First-principles data

compound	space group	case	method	result
In3GaO6	Pna21	-	HSE	calculated direct gap Eg^dir 2.93 eV; calculated band gap with SOC 2.93 eV; theoretical density 6.66 g/cm^3; decomposition energy ΔEd (compound minus competing phases) 40 meV atom⁻¹
Hf3GaN	Cmcm	-	r²SCAN	mean atomic volume 16.3 Å³ per atom
Ni3CoO6(1 0 0)	P-1	slab: large	r²SCAN	fluorine adsorption energy calculated with the r²SCAN functional 0.93 eV
Ta3VSb12O32	P1	-	r²SCAN	net magnetic moment μ 0.00 μB/atom
chalcopyrite BeSiAs2(1 1 6)	-	-	r2SCAN+rVV10	surface formation energy 1.29 J/m^2
C15 HfW2	Fd-3m	-	r²SCAN	average surface energy of the equilibrium crystal shape 3.27 J/m^2; Wulff shape flatness 1; elongation ratio of the Wulff shape 1; Wulff crystal sphericity 0.98; energy of formation for a particle 5 nanometres in size 0.291 eV per atom
Mg4Rh6GaP6	Im-3m	-	GGA-PBEsol	shear elastic modulus 54 GPa; E 142 GPa
Ru3Zn	P21/m	-	r²SCAN	theoretical density 11.28 g/cm^3; decomposition energy ΔEd (compound minus competing phases) 128 meV atom⁻¹; cohesive energy (E_coh) 5.01 eV per atom; total DOS at the Fermi energy 0.93 per eV per atom